First-principles data

Formula	Symmetry	System	Method	Remark	Result
rhombohedral YOF	R-3m	Sc on Y's site	r²SCAN	may be far off, from a poor partition	QTAIM charge of the Sc atom with the defect in the 0 charge state 2.13 e; QTAIM charge of the Sc atom with the defect in the -1 charge state 1.86 e; QTAIM charge of the Sc atom with the defect in the -2 charge state 2.09 e
zinc-blende AlP	-	Sc(Al)	r²SCAN	-	QTAIM charge of the Sc atom with the defect in the 0 charge state 1.72 e